Simulation summary

formula & symmetry & theory & calculated band-gap energy [eV] & experiment \\
\hline
cesium thallium trichloride & No. 225 & HSE06 & 1.7 & CsTlCl3 (perovskite): optical gap = 2.5 eV (approximate) \\